r²SCAN predicts that orthorhombic ScHf$_5$Rh$_6$ in Cmmm has a Sc 3d partial density of states at the Fermi level per eV per Sc atom of 0.60, a Hf 5d partial density of states at the Fermi level per eV per Hf atom of 0.76 and a Rh 4d partial density of states at the Fermi level per eV per Rh atom of 0.69.

r²SCAN predicts that orthorhombic ordered Hf$_{0.5}$Zr$_{0.5}$AsS in Imm2 has a Hf 5d partial density of states at the Fermi level per eV per Hf atom of 0.29, a Zr 4d partial density of states at the Fermi level per eV per Zr atom of 0.34, an As 4s partial density of states at the Fermi level per eV per As atom of 0.006, an As 4p partial density of states at the Fermi level per eV per As atom of 0.15 and a S 3p partial density of states at the Fermi level per eV per S atom of 0.056.

r²SCAN predicts that cubic SrAg$_3$Rh$_4$O$_{12}$ in Im$\bar{3}$ has an Ag 4d partial density of states at the Fermi level per eV per Ag atom of 0.098, a Sr 4d partial density of states at the Fermi level per eV per Sr atom of 0.003, a Rh 4d partial density of states at the Fermi level per eV per Rh atom of 0.85 and an O 2p partial density of states at the Fermi level per eV per O atom of 0.23.

r²SCAN predicts that monoclinic Sr$_6$RhAu$_2$ in P2$_1$/c has a Sr 4d partial density of states at the Fermi level per eV per Sr atom of 0.50, a Rh 4d partial density of states at the Fermi level per eV per Rh atom of 0.13 and an Au 5d partial density of states at the Fermi level per eV per Au atom of 0.022.

r²SCAN gives HfZr3C2Sb2 in P3m1 a Hf 5d partial density of states at the Fermi level per eV per Hf atom of 0.51, a Zr 4d partial density of states at the Fermi level per eV per Zr atom of 0.59, a C 2p partial density of states at the Fermi level per eV per C atom of 0.097, a Sb 5s partial density of states at the Fermi level per eV per Sb atom of 0.024 and a Sb 5p partial density of states at the Fermi level per eV per Sb atom of 0.57.

r²SCAN predicts that Cu6ZnSi in P-6m2 has a Cu 3d partial density of states at the Fermi level per eV per Cu atom of 0.097, a Zn 3d partial density of states at the Fermi level per eV per Zn atom of 0.006 and a Si 3p partial density of states at the Fermi level per eV per Si atom of 0.38.

r²SCAN predicts that La2MnPt4Si3 in P-4m2 has a La 5d partial density of states at the Fermi level per eV per La atom of 0.60, a La 4f partial density of states at the Fermi level per eV per La atom of 0.068, a Mn 3d partial density of states at the Fermi level per eV per Mn atom of 0.34, a Pt 5d partial density of states at the Fermi level per eV per Pt atom of 0.26 and a Si 3p partial density of states at the Fermi level per eV per Si atom of 0.32.

r²SCAN predicts that monoclinic LaAg$_3$Ga$_2$ in C2/m has a La 5d partial density of states at the Fermi level per eV per La atom of 1.04, a La 4f partial density of states at the Fermi level per eV per La atom of 0.10, an Ag 4d partial density of states at the Fermi level per eV per Ag atom of 0.083, a Ga 4s partial density of states at the Fermi level per eV per Ga atom of 0.043 and a Ga 4p partial density of states at the Fermi level per eV per Ga atom of 0.69.

r²SCAN predicts that Cr2NiPt6 in Fmmm has a Cr 3d partial density of states at the Fermi level per eV per Cr atom of 0.80, a Ni 3d partial density of states at the Fermi level per eV per Ni atom of 0.98 and a Pt 5d partial density of states at the Fermi level per eV per Pt atom of 0.52.

r²SCAN predicts that tetragonal Ca$_2$FePt$_4$Ge$_3$ in P$\bar{4}$m2 has a Ca 3d partial density of states at the Fermi level per eV per Ca atom of 0.34, a Fe 3d partial density of states at the Fermi level per eV per Fe atom of 0.90, a Pt 5d partial density of states at the Fermi level per eV per Pt atom of 0.45, a Ge 4s partial density of states at the Fermi level per eV per Ge atom of 0.041 and a Ge 4p partial density of states at the Fermi level per eV per Ge atom of 0.52.

r²SCAN gives orthorhombic Ca$_6$GaGe$_2$ in Immm a Ca 3d partial density of states at the Fermi level per eV per Ca atom of 0.42, a Ga 4s partial density of states at the Fermi level per eV per Ga atom of 0.013, a Ga 4p partial density of states at the Fermi level per eV per Ga atom of 0.80, a Ge 4s partial density of states at the Fermi level per eV per Ge atom of 0.007 and a Ge 4p partial density of states at the Fermi level per eV per Ge atom of 0.35.

r²SCAN gives monoclinic Ti$_4$TaRu in C2/m a Ti 3d partial density of states at the Fermi level per eV per Ti atom of 1.10, a Ta 5d partial density of states at the Fermi level per eV per Ta atom of 0.75 and a Ru 4d partial density of states at the Fermi level per eV per Ru atom of 0.17.

r2SCAN+U predicts that DyCu3Mn4O12 in Im-3 has a Dy 5d partial density of states at the Fermi level per eV per Dy atom of 0.005, a Cu 3d partial density of states at the Fermi level per eV per Cu atom of 0.050, a Mn 3d partial density of states at the Fermi level per eV per Mn atom of 0.39 and an O 2p partial density of states at the Fermi level per eV per O atom of 0.075.

r²SCAN gives tetragonal Sr$_3$ScIn$_{12}$ in P4/mmm a Sr 4d partial density of states at the Fermi level per eV per Sr atom of 0.40, a Sc 3d partial density of states at the Fermi level per eV per Sc atom of 0.79, an In 5s partial density of states at the Fermi level per eV per In atom of 0.088 and an In 5p partial density of states at the Fermi level per eV per In atom of 0.30.

r²SCAN predicts that monoclinic HfTi$_4$Mn in C2/m has a Hf 5d partial density of states at the Fermi level per eV per Hf atom of 0.48, a Ti 3d partial density of states at the Fermi level per eV per Ti atom of 0.73 and a Mn 3d partial density of states at the Fermi level per eV per Mn atom of 0.28.

r²SCAN gives Sc4MgHf in P4/mmm a Sc 3d partial density of states at the Fermi level per eV per Sc atom of 0.62 and a Hf 5d partial density of states at the Fermi level per eV per Hf atom of 0.90.

r²SCAN gives La3Rh4In4 in Immm a La 5d partial density of states at the Fermi level per eV per La atom of 0.48, a La 4f partial density of states at the Fermi level per eV per La atom of 0.072, a Rh 4d partial density of states at the Fermi level per eV per Rh atom of 0.39, an In 5s partial density of states at the Fermi level per eV per In atom of 0.045 and an In 5p partial density of states at the Fermi level per eV per In atom of 0.47.

r2SCAN+rVV10 gives monoclinic Sr$_2$PtP in P2$_1$/m a Sr 4d partial density of states at the Fermi level per eV per Sr atom of 0.50, a Pt 5d partial density of states at the Fermi level per eV per Pt atom of 0.19 and a P 3p partial density of states at the Fermi level per eV per P atom of 0.33.

r²SCAN predicts that NdCu4Au in F-43m has a Nd 5d partial density of states at the Fermi level per eV per Nd atom of 0.71, a Cu 3d partial density of states at the Fermi level per eV per Cu atom of 0.13 and an Au 5d partial density of states at the Fermi level per eV per Au atom of 0.037.

r²SCAN predicts that cubic HgTl in Pm$\bar{3}$m has a Hg 5d partial density of states at the Fermi level per eV per Hg atom of 0.020, a Tl 6s partial density of states at the Fermi level per eV per Tl atom of 0.053 and a Tl 6p partial density of states at the Fermi level per eV per Tl atom of 0.80.

r²SCAN gives orthorhombic Mg$_5$Pt$_6$In in Immm a Pt 5d partial density of states at the Fermi level per eV per Pt atom of 0.11, an In 5s partial density of states at the Fermi level per eV per In atom of 0.069 and an In 5p partial density of states at the Fermi level per eV per In atom of 0.34.

r²SCAN gives hexagonal La$_{23}$Mg$_4$Ni$_7$ in P6$_3$mc a La 5d partial density of states at the Fermi level per eV per La atom of 1.11, a La 4f partial density of states at the Fermi level per eV per La atom of 0.10 and a Ni 3d partial density of states at the Fermi level per eV per Ni atom of 0.30.

r²SCAN gives cubic CaAgZn$_4$ in F$\bar{4}$3m a Ca 3d partial density of states at the Fermi level per eV per Ca atom of 0.50, an Ag 4d partial density of states at the Fermi level per eV per Ag atom of 0.089 and a Zn 3d partial density of states at the Fermi level per eV per Zn atom of 0.011.

r²SCAN predicts that hexagonal Sc$_3$Zr$_3$RuTe$_2$ in P$\bar{6}$2m has a Sc 3d partial density of states at the Fermi level per eV per Sc atom of 0.51, a Zr 4d partial density of states at the Fermi level per eV per Zr atom of 0.51, a Ru 4d partial density of states at the Fermi level per eV per Ru atom of 0.34, a Te 5s partial density of states at the Fermi level per eV per Te atom of 0.006 and a Te 5p partial density of states at the Fermi level per eV per Te atom of 0.025.